* amorphous oxide with a metal composition of In:Ga:Zn = 1:1:2, O atom (bonded to 1 In and 2 Zn; 3.21 Å from the defect) at interstitial H (charge +1; as a hydroxyl; nearest metals Ga at 2.5 Å, Zn at 2.6 Å, Ga at 2.7 Å, In at 2.7 Å and In at 2.8 Å): DFT-r2SCAN (remark: such values missed their lab check; a learned potential made the glass; includes a lasting rearrangement of the glass) ¹⁷O NMR quadrupolar coupling parameter C_Q 1.11 MHz, EFG asymmetry parameter η 0.67
* amorphous In-Ga-O with In:Ga = 1:1, O atom (bonded to 3 In and 1 Ga; 3.52 Å from the defect) at an O vacancy holding one H (charge +1; as H on metal; the missing O was bonded to 3 In and 1 Ga; nearest metals Ga at 1.9 Å, In at 2.3 Å, In at 2.6 Å, In at 2.7 Å and Ga at 3.6 Å): LAK on r2SCAN geometries (remark: such values missed their lab check; a learned potential made the glass) ¹⁷O NMR quadrupolar coupling parameter C_Q -1.96 MHz
* amorphous In-Ga-O with In:Ga = 1:2, O atom (bonded to 2 In and 1 Ga at 1.99 to 2.14 Å), quenched, defect-free, sample ID 3: r2SCAN with semicore states (remark: such values missed their lab check; a learned potential made the glass) ¹⁷O NMR quadrupolar coupling parameter C_Q 6.00 MHz
* amorphous Ga2O3, O atom (bonded to 3 Ga; 3.94 Å from the defect) at an O vacancy holding two H (charge +2; as one H on metal and a hydroxyl; the missing O was bonded to 3 Ga; nearest metals Ga at 1.8 Å, Ga at 1.9 Å, Ga at 2.3 Å, Ga at 3.0 Å and Ga at 3.7 Å): DFT-r2SCAN (remark: such values missed their lab check; a learned potential made the glass) ¹⁷O NMR quadrupolar coupling parameter C_Q 5.54 MHz, EFG asymmetry parameter η 0.23